Calculated properties

Calculations on a film with its surfaces parallel to the (11-20) planes of GaAl3P3As (thickness: approx. 10 Å, indexing: ordered cell) with GGA-PBEsol yield a lattice constant a of 6.736 Å, a b-axis lattice constant of 12.80 Å, a mean NN distance of 2.348 Å and a height difference Δz between the highest and lowest atoms of 8.462 Å. Calculations on a Hf atom occupying a Nb lattice site in monoclinic Nb8Fe2PdSb4 (space group C2) (1 of 16 replaced) with r²SCAN yield a lattice constant a of 11.65 Å, a b-axis lattice constant of 10.55 Å, a lattice constant c of 4.942 Å, a mean dopant–neighbour distance over the 2 closest atoms of 2.651 Å and a change in cell volume per atom of 0.702 %. With r²SCAN+D3(BJ), we obtain for a N atom occupying an O lattice site (1-fold site) in monoclinic AgCrO3F (space group C2/m) (16.7% N-doped) a lattice constant a of 9.208 Å, a b-axis lattice constant of 7.504 Å, a lattice constant c of 4.888 Å, an average distance from the impurity site to its closest neighbour of 1.662 Å and a change in cell volume per atom of -0.373 %. Calculations on triclinic Cd3HgS3Te (space group P1) with HSE yield a lattice constant a of 4.291 Å, a b-axis lattice constant of 7.430 Å, a lattice constant c of 8.218 Å, a ρ of 5.662 g/cc, a mean NN distance of 2.590 Å and an average bond length from Hg to its 4 closest atoms of 2.646 Å. Calculations on a Hg atom occupying a Ga lattice site (site 1 of 6) in monoclinic ordered GaTe0.5S0.5 (space group Cm) (1 of 18 replaced) with r²SCAN+D3(BJ) yield a lattice constant a of 16.37 Å, a b-axis lattice constant of 3.892 Å, a lattice constant c of 10.42 Å, a mean dopant–neighbour distance over the 4 closest atoms of 2.592 Å and a change in cell volume per atom of -0.339 %. Calculations on an Au atom occupying a Pt lattice site in orthorhombic VRuFePt (space group Pmmm) (1 of 8 replaced) with r²SCAN (remark: doubtful) yield a lattice constant a of 3.610 Å, a b-axis lattice constant of 3.820 Å, a lattice constant c of 3.981 Å, a mean dopant–neighbour distance over the 12 closest atoms of 2.715 Å and a change in cell volume per atom of 0.422 %. Calculations on tetragonal potassium ferrite (space group I-42d) with HSE yield a lattice constant a of 5.622 Å and a lattice constant c of 8.063 Å. With r²SCAN, we obtain for an Ag atom occupying a Mg lattice site in cubic MgRh2In (space group Fm-3m) (25% Ag-doped) a lattice constant a of 6.311 Å, a mean dopant–neighbour distance over the 8 closest atoms of 2.752 Å and a change in cell volume per atom of 0.670 %. Calculations on an As atom occupying a Ge lattice site in hexagonal HfPdGe (space group P63mc) (1 of 12 replaced) with r²SCAN yield a lattice constant a of 4.278 Å, a lattice constant c of 6.596 Å, a mean dopant–neighbour distance over the 10 closest atoms of 2.828 Å and a change in cell volume per atom of -0.105 %. Calculations on a C atom occupying a Se lattice site in wurtzite zinc selenide (1 of 18 replaced) with r²SCAN yield a lattice constant a of 3.948 Å, a lattice constant c of 6.531 Å, a mean dopant–neighbour distance over the 4 closest atoms of 2.007 Å and a change in cell volume per atom of -3.152 %. Calculations on trigonal TlGeVCl6 (space group P312) with r²SCAN yield a lattice constant a of 6.527 Å and a lattice constant c of 6.995 Å. Calculations on triclinic CaAu2In2 (space group P-1) with r²SCAN yield a lattice constant a of 4.810 Å, a b-axis lattice constant of 5.340 Å and a lattice constant c of 9.434 Å. Calculations on a Pb atom occupying an In lattice site (10-fold site) in monoclinic Sr3In11 (space group C2/m) (1 of 22 replaced) with GGA-PBEsol yield a lattice constant a of 12.26 Å, a b-axis lattice constant of 14.33 Å, a lattice constant c of 4.837 Å, a mean dopant–neighbour distance over the 10 closest atoms of 3.302 Å and a change in cell volume per atom of 1.101 %. Calculations on tetragonal Ti4MnSe8 (space group I-4m2) with GGA-PBEsol yield a lattice constant a of 7.330 Å and a lattice constant c of 10.37 Å. Calculations on orthorhombic Pt5Ag3 (space group Amm2) with r²SCAN yield a lattice constant a of 2.775 Å, a b-axis lattice constant of 16.14 Å, a lattice constant c of 5.670 Å, a ρ of 16.99 g/cc, a mean NN distance of 2.750 Å and an average bond length from Pt to its 12 closest atoms of 2.816 Å. With r²SCAN, we obtain for a Cu atom occupying an In lattice site in rhombohedral silver indium selenide (space group R-3m) (1 of 7 replaced) a lattice constant a of 3.927 Å, a lattice constant c of 19.76 Å, a mean dopant–neighbour distance over the 6 closest atoms of 2.638 Å and a change in cell volume per atom of -2.537 %. With r²SCAN+rVV10, we obtain for a Co atom occupying a Sb lattice site in rhombohedral SnSb2Te4 (space group R-3m) (1 of 8 replaced) a lattice constant a of 4.287 Å, a lattice constant c of 41.74 Å, a mean dopant–neighbour distance over the 6 closest atoms of 2.678 Å and a change in cell volume per atom of -2.903 %. Calculations on hexagonal Zr4InSiC2 (space group P-6m2) with r²SCAN yield a lattice constant a of 3.345 Å and a lattice constant c of 14.29 Å. With GGA-PBEsol, we obtain for an In atom occupying a Ga lattice site in tetragonal RuGa (space group P4/mmm) (-1.5% equibiaxial strain parallel to (001), In doping level 6.25%) a lattice constant a of 2.946 Å, a lattice constant c of 3.068 Å, a mean dopant–neighbour distance over the 8 closest atoms of 2.655 Å and a change in cell volume per atom of 1.008 %. With HSE, we obtain for monoclinic TaNbO5 (space group Cm) a lattice constant a of 8.534 Å, a b-axis lattice constant of 6.674 Å, a lattice constant c of 5.800 Å, a ρ of 4.707 g/cc, a mean NN distance of 1.855 Å and an average bond length from Nb to its 5 closest atoms of 1.919 Å. With r²SCAN, we obtain for In2Ga2Al3As7 (space group Cm) a lattice constant a of 7.097 Å, a b-axis lattice constant of 4.097 Å and a lattice constant c of 23.59 Å. With r²SCAN, we obtain for In substituting for Cd (site 3 of 4) in Cd7ZnO8 (space group P4/mmm) (1 in 14) a lattice constant a of 4.689 Å, a lattice constant c of 9.378 Å, a mean dopant–neighbour distance over the 6 closest atoms of 2.221 Å and a change in cell volume per atom of 0.567 %. With r²SCAN, we obtain for As substituting for Se in Cu2HgSnSeTe3 (space group Cm) (1 in 4) a lattice constant a of 8.697 Å, a b-axis lattice constant of 8.676 Å, a lattice constant c of 7.453 Å, a mean dopant–neighbour distance over the 4 closest atoms of 2.469 Å and a change in cell volume per atom of -0.404 %. With r²SCAN, we obtain for tetragonal ordered BeSe0.5Te0.5 (space group I-42d) a lattice constant a of 5.418 Å, a lattice constant c of 10.82 Å, a ρ of 4.696 g/cc, a mean NN distance of 2.305 Å and an average bond length from Be to its 4 closest atoms of 2.348 Å. Calculations on tetragonal Co2Cu2Al (space group I4/mmm) with GGA-PBEsol yield a lattice constant a of 2.799 Å, a lattice constant c of 14.21 Å, a ρ of 8.111 g/cc, a mean NN distance of 2.428 Å and a separation of the closest pair of atoms of 2.426 Å. Calculations on a P atom occupying a Cu lattice site in tetragonal Cu2CdSnTe4 (space group I-42m) (1 of 8 replaced) with GGA-PBEsol yield a lattice constant a of 6.167 Å, a lattice constant c of 12.42 Å, a mean dopant–neighbour distance over the 4 closest atoms of 2.741 Å and a change in cell volume per atom of 0.232 %. With r²SCAN, we obtain for orthorhombic Fe2CoPt3Ni2 (space group Pmmm) a lattice constant a of 3.618 Å, a b-axis lattice constant of 3.802 Å and a lattice constant c of 7.508 Å. Experiment gives Hf2Si (tetragonal, I4/mcm) a density of 11.7 g/cm³ (calculated from lattice constants). Calculations on hexagonal dihafnium silicide (space group P-62m) with r²SCAN yield a lattice constant a of 7.262 Å, a lattice constant c of 3.717 Å, a ρ of 11.30 g/cc, a mean NN distance of 2.740 Å and an average bond length from Hf to its 11 closest atoms of 3.009 Å. With GGA-PBEsol, we obtain for orthorhombic GaAlNP (space group Pmn21) a lattice constant a of 3.472 Å, a b-axis lattice constant of 6.169 Å and a lattice constant c of 5.656 Å. With r²SCAN, we obtain for hexagonal V2W (space group P63/mmc) a lattice constant a of 4.925 Å and a lattice constant c of 8.049 Å. With r²SCAN, we obtain for a Pd atom occupying a Ru lattice site (site 7 of 9) in trigonal Ru9Ir7 (space group P3m1) (11.1% Pd-doped) a lattice constant a of 2.719 Å, a lattice constant c of 34.76 Å, a mean dopant–neighbour distance over the 12 closest atoms of 2.744 Å and a change in cell volume per atom of 0.655 %. With r²SCAN, we obtain for rhombohedral Nb5C4N (space group R-3m) a lattice constant a of 3.158 Å and a lattice constant c of 38.77 Å.